Formula	Space group	Case	Theory	Lattice thermal conductivity (κ$_{xx}$ + κ$_{yy}$ + κ$_{zz}$)/3 at 750 K (r2SCAN, BTE) [W/(m K)]	Lowest directional κ$_{L}$ at 750 K (r2SCAN, phonon BTE) [W/(m K)]	r2SCAN Boltzmann-transport lattice thermal conductivity anisotropy (highest/lowest direction) at 750 K	r2SCAN Boltzmann-equation mean phonon linewidth relative to frequency at 750 K [%]	Fractional contribution of intermode tunnelling to κ$_{ph}$ at T = 750 K from the phonon Boltzmann equation in r2SCAN [%]
Ga$_{5}$As$_{3}$Te$_{3}$	Cm, monoclinic	temperature: 750	Boltzmann equation in r²SCAN	3.05	2.75	1.17	2.24	4.16
SrCaSn	Pnma, orthorhombic	temperature: 750	Boltzmann equation in r²SCAN+rVV10	0.87	0.80	1.17	4.00	17.11